crystal & space group & case & theory & remark & result \\
\hline
Si0.5Ge0.5(100)-(2×1) slab with one H adsorbed on each atom of the surface dimers & - & reaction aniline → NHPh* + H* (by N-H scission, opening one of the surface's Si-Ge bonds), 1.22 nm² cell, gas at 10 Pa & transition-state theory on HSE06-D3(BJ)//r²SCAN+rVV10 & r2SCAN+rVV10 missed its lab check on sticking probabilities; one random arrangement of the alloy & Arrhenius activation energy of the reaction from the adsorbed state (250 °C) 0.91 eV; log10 of the rate constant of the reaction from the adsorbed state in s⁻¹ (250 °C) 2.5; log10 of the reverse rate constant in s⁻¹ (250 °C) 2.7; log10 of the forward rate per site in s⁻¹, ignoring the reverse reaction (250 °C) -5.5 \\
Lu in place of Al at the 180° domain wall on (21-30) in wurtzite AlN & - & an IDB* with a kink every 2½ cells, whose step moves those kinks, charge 0, one defect per 82 Å² of wall & LDA on r²SCAN+rVV10 geometries & not checked against measurements & barrier for the wall to step through the defect (easier direction) 0.777 eV; barrier for the wall to step through the defect (harder direction) 0.799 eV; highest overall climb for the wall to pass the defect (easier direction) 1.075 eV; highest overall climb for the wall to pass the defect (harder direction) 1.104 eV; barrier for the same area of wall without the defect 0.976 eV \\
(10-10) surface of fluorinated wurtzite-type ZnO, 11.9 F atoms/nm² & - & ligand transfer F* + HCl → Cl* + HF, which hands Cl to a top Zn atom (originally bonded to 4 F and 1 O), 1.34 nm² cell & HSE06-D3(BJ)//r²SCAN+rVV10 & not checked against measurements; the surface is metastable, as it has a lower form & adsorption energy before reaction (negative if bound) -0.34 eV; reaction energy (from the separated reactants to the separated products) -0.65 eV; reaction energy (from the separated reactants to the adsorbed products, before desorption) -0.52 eV \\
gas-phase dissociation SnH3(OMe) → SnH2(OMe) + H & - & - & PBE0-D3(BJ)//ωB97X-D3(BJ) & not checked against measurements & bond dissociation energy at 0 K 3.00 eV \\
α-germanium & - & F–F defect pair (F_i–F_i), at the measured lattice, charge 0 & r²SCAN & - & Bader charge of Ge (mean over 2 atoms 1.7 Å from the defect's centre) 0.62 e; Bader charge of Ge (mean over 4 atoms 3.1 Å from the defect's centre) 0.02 e; Bader charge of Ge (mean over 2 atoms 3.4 Å from the defect's centre) 0.03 e; Bader charge of Ge (mean over 4 atoms 4.1 Å from the defect's centre) 0.03 e; Bader charge of Ge (mean over 2 atoms 4.2 Å from the defect's centre) 0.02 e; Bader charge of Ge (mean over 2 atoms 5.3 Å from the defect's centre) -0.01 e \\
polar Pca2₁ HfO2 containing Ba on 3.12% of cation sites together with compensating O-site vacancies on 1.56% of O sites & - & (001) film at -3% biaxial strain, one quasi-random Hf31BaO63 cell, single domain, axis 1 the long one and 3 along the polarization as counted from fluorite & r²SCAN+rVV10 & not checked against measurements & piezoelectric constant e31 -0.72 C/m²; piezoelectric constant e32 -1.75 C/m²; piezoelectric constant e15 0.00 C/m²; piezoelectric constant e24 0.74 C/m² \\
CpTiCl3* + AlH(CH3)2* → CpTiCl2* + AlH(CH3)2Cl* on the Al-terminated γ-TiAl(110) surface & - & - & harmonic transition-state theory on optB88-vdW//rev-vdW-DF2 & the same calculation in rev-vdW-DF2 missed its lab check on barriers; DFT didn't follow the whole path & log10 of the forward rate constant in s⁻¹ (200 °C, per site at unit coverages) 7.5; log10 of the forward rate constant in s⁻¹ (300 °C, per site at unit coverages) 8.2; log10 of the forward rate constant in s⁻¹ (400 °C, per site at unit coverages) 8.7 \\
diamond cubic Si & Fd-3m & interstitial Fe next to interstitial H, charge 0, spin 3/2, about Cs symmetry, nucleus: Si with 4 Si at 2.36 to 2.39 Å and 1 Fe at 2.88 Å, 2.88 Å from the atom with the most spin, mean of 2 alike & r²SCAN on HSE06 geometries & - & net spin on the atom (in its Voronoi cell) 0.000 electrons \\